formula	space group	system	functional	remark	ΔE$_f$ [eV/atom]
Ir1 Ru5	No. 65	-	PET-OMat-S (machine-learned potential)	-	0.05
K1 Li1 O4 Se1	No. 44	Imm2 order	HSE06	doubtful: it includes the strain energy of another functional's geometry	-1.15
In3GaBP5	R3m	-	PET-OMat-S (machine-learned potential)	-	-0.05
Mg1 Pb4 Te7 Zn2	No. 44	-	r2SCAN	-	-0.42
N1 Nb1 O1 Pd1	No. 129	-	LDA	-	-0.75
CHN$_5$Te$_3$	No. 9	-	MACE-MPA-0 (machine-learned potential)	doubtful: it includes the strain energy of another functional's geometry	0.49
Cd1 Mg1 O6 Zn4	No. 143	-	LDA	doubtful: it includes the strain energy of another functional's geometry	-1.80
Al3 Au1 O6	No. 2	-	RPA@r²SCAN	doubtful: it includes the strain energy of another functional's geometry	-2.45
Cr2 V1	No. 11	-	PBEsol	-	-0.05
Nb4 Re1	No. 87	-	r2SCAN	-	-0.19
P1 Pb1 Pd5	No. 123	-	LAK	-	-0.39
CaHfPb2O6	F-43m	-	r2SCAN	-	-2.27